[LAK on r2SCAN geometries] amorphous In-Ga oxide (In:Ga = 1:5), O atom (bonded to 3 Ga; 2.83 Å from the defect) at an O vacancy with one H 2.9 Å away (charge -1; as H on metal; the missing O was bonded to 4 Ga; the metals nearest to the vacant site are Ga at 1.4 Å, Ga at 1.5 Å, Ga at 2.4 Å, Ga at 3.5 Å and Ga at 3.8 Å) (remark: such values missed their lab check; a learned potential made the glass; metals trap two of the electrons, and in HSE06 such forms are almost never as stable as charge +1): ¹⁷O quadrupolar coupling constant C_Q = 5.34 MHz
[HSE06 on r2SCAN geometries] amorphous Ga2O3, O atom (bonded to 4 Ga at 1.92 to 2.09 Å), non-defective cell, melt-quench realization 5 (remark: such values missed their lab check; a learned potential made the glass): ¹⁷O quadrupolar coupling constant C_Q = -1.37 MHz
[r2SCAN] amorphous In-Ga-O with In:Ga = 1:1, O atom (bonded to 1 In and 2 Ga at 1.85 to 2.08 Å), non-defective cell, melt-quench realization 5 (remark: such values missed their lab check; a learned potential made the glass): ¹⁷O quadrupolar coupling constant C_Q = 3.96 MHz, EFG tensor asymmetry = 0.70
[r2SCAN] amorphous oxide with a metal composition of In:Ga:Zn = 2:1:3, O atom (bonded to 2 In, 1 Ga and 1 Zn at 1.87 to 2.25 Å), non-defective cell, melt-quench realization 5 (remark: such values missed their lab check; a learned potential made the glass): ¹⁷O quadrupolar coupling constant C_Q = 3.15 MHz, EFG tensor asymmetry = 0.58
[LAK on r2SCAN geometries] amorphous InGaZnO4 of low density (5.53 g/cm³), O atom (bonded to 1 Ga and 2 Zn; 2.90 Å from the defect) at two interstitial H from a split H2 (charge 0; as one H on metal and a hydroxyl; the metals nearest to either H are Zn at 1.6 Å, Ga at 2.4 Å, Zn at 2.5 Å, Ga at 2.6 Å and Zn at 2.7 Å) (remark: such values missed their lab check; a learned potential made the glass): ¹⁷O quadrupolar coupling constant C_Q = 3.30 MHz
[r2SCAN] amorphous oxide with a metal composition of In:Ga:Zn = 1:2:1, O atom (bonded to 2 In and 2 Ga; 2.78 Å from the defect) at interstitial H (charge +1; as a hydroxyl; nearest metals Ga at 2.3 Å, Ga at 2.6 Å, In at 2.7 Å, Ga at 2.8 Å and In at 3.0 Å) (remark: such values missed their lab check; a learned potential made the glass): ¹⁷O quadrupolar coupling constant C_Q = -2.14 MHz, EFG tensor asymmetry = 0.84
[LAK on r2SCAN geometries] amorphous In-Ga-Zn oxide (In:Ga:Zn = 5:1:6), O atom (bonded to 1 In and 3 Zn; 3.02 Å from the defect) at two interstitial H from a split H2 (charge 0; as one H on metal and a hydroxyl; the metals nearest to either H are Zn at 1.7 Å, Zn at 1.8 Å, In at 2.7 Å, Zn at 2.7 Å and Zn at 2.7 Å) (remark: such values missed their lab check; a learned potential made the glass): ¹⁷O quadrupolar coupling constant C_Q = 1.31 MHz
[HSE06 on r2SCAN geometries] amorphous In-Zn-O with In:Zn = 1:3, O atom (bonded to 3 In and 1 Zn; 3.65 Å from the defect) at an O vacancy holding one H (charge +1; as H on metal; the missing O was bonded to 1 In and 3 Zn; nearest metals In at 1.8 Å, Zn at 2.1 Å, Zn at 2.2 Å, Zn at 2.2 Å and In at 3.3 Å) (remark: such values missed their lab check; a learned potential made the glass): ¹⁷O quadrupolar coupling constant C_Q = -2.38 MHz
[r2SCAN] amorphous oxide with a metal composition of In:Ga:Zn = 5:1:3, O atom (bonded to 3 In; 3.23 Å from the defect) at an O vacancy holding one H (charge +1; as H on metal; the missing O was bonded to 4 In; nearest metals In at 2.0 Å, In at 2.0 Å, In at 2.3 Å, In at 3.6 Å and In at 3.6 Å) (remark: such values missed their lab check; a learned potential made the glass): ¹⁷O quadrupolar coupling constant C_Q = 5.10 MHz, EFG tensor asymmetry = 0.51
[HSE06 on r2SCAN geometries] amorphous In-Zn-O with In:Zn = 1:2, O atom (bonded to 1 In and 3 Zn at 1.95 to 2.26 Å), non-defective cell, melt-quench realization 7 (remark: such values missed their lab check; a learned potential made the glass; the sign means little, as η is near 1): ¹⁷O quadrupolar coupling constant C_Q = -2.84 MHz
[r2SCAN] amorphous oxide with a metal composition of In:Ga:Zn = 3:1:1, O atom (bonded to 2 In and 1 Ga at 1.87 to 2.16 Å) (the higher in coupling of 2 such), non-defective cell, melt-quench realization 6 (remark: such values missed their lab check; a learned potential made the glass): ¹⁷O quadrupolar coupling constant C_Q = 5.21 MHz, EFG tensor asymmetry = 0.69
[HSE06 on r2SCAN geometries] amorphous In-Zn oxide (In:Zn = 2:1), O atom (bonded to 3 In and 1 Zn; 3.85 Å from the defect) at interstitial H (charge +1; as a hydroxyl; nearest metals In at 2.7 Å, In at 2.8 Å, Zn at 2.8 Å, In at 2.9 Å and In at 3.1 Å) (remark: such values missed their lab check; a learned potential made the glass): ¹⁷O quadrupolar coupling constant C_Q = -1.32 MHz
[LAK on r2SCAN geometries] amorphous oxide with a metal composition of In:Ga:Zn = 1:3:6, O atom (bonded to 3 In and 1 Zn; 3.78 Å from the defect) at an O vacancy holding one H (charge -1; as H on metal; the missing O was bonded to 1 Ga and 3 Zn; nearest metals Zn at 1.5 Å, Ga at 1.7 Å, Zn at 2.0 Å, Zn at 2.3 Å and Ga at 3.5 Å) (remark: such values missed their lab check; a learned potential made the glass; metals trap two of the electrons, and in HSE06 such forms are almost never as stable as charge +1): ¹⁷O quadrupolar coupling constant C_Q = 3.87 MHz
[LAK on r2SCAN geometries] amorphous oxide with a metal composition of In:Ga:Zn = 2:3:1, O atom (bonded to 1 In and 2 Ga; 2.98 Å from the defect) at an O vacancy (charge 0; the missing O was bonded to 2 In and 2 Ga; nearest metals In at 1.9 Å, Ga at 1.9 Å, Ga at 2.4 Å, In at 2.4 Å and In at 3.6 Å) (remark: such values missed their lab check; a learned potential made the glass): ¹⁷O quadrupolar coupling constant C_Q = 5.18 MHz
[r2SCAN] amorphous oxide with a metal composition of In:Ga:Zn = 4:1:1, O atom (of a hydroxyl; neighbours In at 2.28 Å (which has 6 O), In at 2.41 Å (6 O), In at 2.48 Å (6 O); H at 0.965 Å; 0.97 Å from the defect) at interstitial H (charge +1; as a hydroxyl; nearest metals In at 2.7 Å, Zn at 2.7 Å, Zn at 2.8 Å, In at 2.8 Å and In at 2.9 Å) (remark: such values missed their lab check; a learned potential made the glass): ¹⁷O quadrupolar coupling constant C_Q = -6.75 MHz, EFG tensor asymmetry = 0.49
[r2SCAN] amorphous Ga-Zn-O with Ga:Zn = 1:2, O atom (bonded to 1 Ga and 3 Zn; 3.75 Å from the defect) at interstitial H (charge -1; as a hydroxyl; nearest metals Zn at 2.4 Å, Zn at 2.4 Å, Zn at 2.7 Å, Zn at 2.9 Å and Ga at 3.3 Å) (remark: such values missed their lab check; a learned potential made the glass; metals trap two of the electrons, and in HSE06 such forms are almost never as stable as charge +1; includes a lasting rearrangement of the glass; the sign means little, as η is near 1): ¹⁷O quadrupolar coupling constant C_Q = -2.62 MHz, EFG tensor asymmetry = 0.96
[HSE06 on r2SCAN geometries] amorphous Ga-Zn-O with Ga:Zn = 5:1, O atom (bonded to 3 Ga; 2.50 Å from the defect) at interstitial H (charge +1; as a hydroxyl; nearest metals Ga at 2.4 Å, Ga at 2.4 Å, Ga at 2.4 Å, Ga at 2.5 Å and Ga at 2.9 Å) (remark: such values missed their lab check; a learned potential made the glass): ¹⁷O quadrupolar coupling constant C_Q = 6.44 MHz
[r2SCAN] amorphous Ga-Zn oxide (Ga:Zn = 1:1), O atom (bonded to 1 Ga and 2 Zn; 4.00 Å from the defect) at interstitial H (charge -1; as a hydroxyl; nearest metals Zn at 2.4 Å, Zn at 2.4 Å, Zn at 2.5 Å, Zn at 2.6 Å and Ga at 2.7 Å) (remark: such values missed their lab check; a learned potential made the glass; metals trap two of the electrons; includes a lasting rearrangement of the glass): ¹⁷O quadrupolar coupling constant C_Q = 4.77 MHz, EFG tensor asymmetry = 0.37
[r2SCAN] amorphous In-Zn-O with In:Zn = 1:5, O atom (bonded to 4 Zn; 1.67 Å from the defect) at interstitial H (charge +1; as a hydroxyl; nearest metals Zn at 2.3 Å, Zn at 2.4 Å, Zn at 2.5 Å, Zn at 2.5 Å and Zn at 2.8 Å) (remark: such values missed their lab check; a learned potential made the glass): ¹⁷O quadrupolar coupling constant C_Q = 2.87 MHz, EFG tensor asymmetry = 0.86
[HSE06 on r2SCAN geometries] amorphous oxide with a metal composition of In:Ga:Zn = 1:1:2, O atom (bonded to 2 In and 1 Zn; 3.42 Å from the defect) at an O vacancy holding one H (charge +1; as H on metal; the missing O was bonded to 2 In and 2 Zn; nearest metals Zn at 1.7 Å, In at 2.2 Å, In at 2.5 Å, Zn at 2.7 Å and Ga at 3.2 Å) (remark: such values missed their lab check; a learned potential made the glass): ¹⁷O quadrupolar coupling constant C_Q = 3.86 MHz
[r2SCAN] amorphous In-Zn-O with In:Zn = 1:1, O atom (bonded to 2 In and 1 Zn; to 3 In and 1 Zn without the defect; 3.25 Å from the defect) at an O vacancy with one H 2.3 Å away (charge -1; as H on metal; the missing O was bonded to 1 In and 3 Zn; the metals nearest to the vacant site are In at 1.9 Å, Zn at 2.0 Å, Zn at 2.2 Å, Zn at 2.2 Å and In at 3.0 Å) (remark: such values missed their lab check; a learned potential made the glass; it may ionize in a larger cell; metals trap two of the electrons, and in HSE06 such forms are almost never as stable as charge +1): ¹⁷O quadrupolar coupling constant C_Q = 4.13 MHz, EFG tensor asymmetry = 0.66
[HSE06 on r2SCAN geometries] amorphous Ga-Zn oxide (Ga:Zn = 1:5), O atom (bonded to 1 Ga and 2 Zn; 2.95 Å from the defect) at an O vacancy holding two H (charge +2; as one H on metal and a hydroxyl; the missing O was bonded to 4 Zn; nearest metals Zn at 1.9 Å, Zn at 2.0 Å, Zn at 2.4 Å, Zn at 2.7 Å and Zn at 3.5 Å) (remark: such values missed their lab check; a learned potential made the glass): ¹⁷O quadrupolar coupling constant C_Q = 5.78 MHz
[r2SCAN] amorphous oxide with a metal composition of In:Ga:Zn = 1:4:1, O atom (bonded to 3 Ga; 3.82 Å from the defect) at an O vacancy holding one H (charge -1; as H on metal; the missing O was bonded to 2 Ga and 1 Zn; nearest metals Ga at 1.3 Å, Ga at 1.7 Å, Zn at 2.1 Å, Ga at 3.0 Å and Ga at 3.5 Å) (remark: such values missed their lab check; a learned potential made the glass; metals trap two of the electrons, and in HSE06 such forms are almost never as stable as charge +1): ¹⁷O quadrupolar coupling constant C_Q = 6.55 MHz, EFG tensor asymmetry = 0.19
[HSE06 on r2SCAN geometries] amorphous Ga-Zn oxide (Ga:Zn = 2:1), O atom (bonded to 2 Ga and 1 Zn; 3.73 Å from the defect) at an O vacancy (charge +2; the missing O was bonded to 3 Ga and 1 Zn; nearest metals Ga at 2.4 Å, Ga at 2.4 Å, Ga at 2.5 Å, Zn at 2.7 Å and Zn at 3.0 Å) (remark: such values missed their lab check; a learned potential made the glass; includes a lasting rearrangement of the glass): ¹⁷O quadrupolar coupling constant C_Q = 5.60 MHz